Computed values

rhombohedral cadmium platinum bromide CdPtBr6 (R-3m); PET-MAD-S 1.6+D3(BJ) (machine-learned potential); elastic tensor component C11: 10.18 GPa; elastic tensor component C12: 6.21 GPa; elastic tensor component C13: 7.88 GPa; elastic tensor component C33: 47.77 GPa; elastic tensor component C44: 1.44 GPa
hexagonal tungsten carbide (P6_3mc), fixed WN cell; DFT-PBE; elastic tensor component C11: 444.0 GPa; elastic tensor component C12: 234.9 GPa; elastic tensor component C13: 236.8 GPa; elastic tensor component C33: 638.1 GPa; elastic tensor component C44: -8.94 GPa
cubic sodium potassium oxide NaKO (F-43m); SevenNet-0 (machine-learned potential); elastic tensor component C11: 81.64 GPa; elastic tensor component C12: 10.13 GPa; elastic tensor component C44: -1.15 GPa
cubic lithium oxide (Pn-3m); DFT-PBE (remark: doubtful: the cell is unstable against strain in DFT); elastic tensor component C11: 47.71 GPa; elastic tensor component C12: 54.33 GPa; elastic tensor component C44: 32.97 GPa